Calculated properties

Compound  Space group  Theory  Result
Mo2Se5SiTe  P2  r2SCAN+rVV10 with independent particles and HSE06's gap, where absorption reaches 1 per μm  photon energy at which absorption reaches 1 per μm 1.79 eV
chalcopyrite CuGaS2 (102) surface  -  r2SCAN  surface energy 0.6 J/m2
Cs2S3Si2Te2  P213  HSE06  calculated band gap 3.0 eV
HoCuO3 (holmium copper oxide)  Pnma  r2SCAN+U  density 8.63 g/cm³; energy above competing phases 59 meV/atom